Crystal & Symmetry & Case & Functional & Remark & WF [eV] \\
\hline
Ga (elemental gallium) & - & (010)-oriented film, around 12 angstroms thick, outermost gallium swapped out for indium & PBEsol+D4 & - & 3.98 \\
intermetallic MgScNi & - & (001)-oriented film, roughly 8 angstroms thick, using the ordered phase's crystallographic axes, outermost magnesium atoms replaced by cadmium & DFT (r2SCAN) & - & 3.71 \\
tetragonal intermetallic Ag₂Cu₇ & #139 & (001)-oriented surface, 15.2 Å thick film & DFT (r2SCAN) & - & 4.36 \\
tetragonal TaRu₅Si₄ (tantalum ruthenium silicide) & #123 & (110)-oriented surface, 8.2 Å thick film & r²SCAN+D3(BJ)-ATM+SOC & - & 4.78 \\
tetragonal intermetallic Ta₂W & #139 & (001)-oriented surface, 19.5 Å thick film & mBEEF & - & 3.97 \\
intermetallic Sr₂Ag₆Sn & - & (101̄0)-oriented film, with a thickness of about 10 Å, orientation given in the ordered crystal's own axes & vdW-DF-cx & - & 2.46 \\
InGaAs2 & R-3m & (11-20) surface, 5.8 Å film & DFT (r2SCAN) & - & 4.39 \\
tetragonal Nb₅S₂ (niobium sulfide) & #139 & (110)-oriented surface, 7.1 Å thick film & SCAN+rVV10 & - & 4.14 \\
Hf₂SiAsTe₂ & - & neutral Hf_Te center in a sheet, periodic cell with 54 atoms & DFT (PBEsol) & doubtful & 4.11 \\
BaRhTeO6 & - & (11-20) film, about 8 Å thick (on the ordered crystal's own axes) & hybrid DFT (HSE06) & - & 5.52 \\
monoclinic YSc₅S₆ (yttrium scandium sulfide) & #12 & (010)-oriented surface, 5.5 Å thick film & BEEF-vdW & - & 3.27 \\
AuAl & Pnma & (100) surface, 9.3 Å film & r²SCAN+SOC & - & 4.24 \\
tetragonal intermetallic Hf₄ZrCu & #123 & (110)-oriented surface, 8.8 Å thick film & DFT (r2SCAN) & - & 3.91 \\
Ca6PdBi2 & P-62m & (10-10) surface, 21.7 Å film & BEEF-vdW & - & 3.06 \\
monoclinic CoNiTe₄ (cobalt nickel telluride) & #12 & (010)-oriented surface, 3.8 Å thick film & DFT (r2SCAN) & - & 4.45 \\
rhombohedral intermetallic Co₂Cu₅ & #166 & (112̄0)-oriented surface, 5.0 Å thick film & DFT (PBEsol) & - & 4.52 \\